Crystal & Space group & Functional & Lattice constant a [Å] & Lattice constant c [Å] & Density [g/cm³] & Mean distance to the nearest neighbour [Å] & Shortest distance between two atoms [Å] \\
\hline
InGaAl2N4 & P3m1 & DFT (PBE) & 3.251 & 10.66 & 5.012 & 1.944 & 1.881 \\